Calculated properties

Task: estimate the HSEsol result for PdHfSe2 (palladium hafnium selenide) in P-3m1.
Answer: computed E_gap 0.00 eV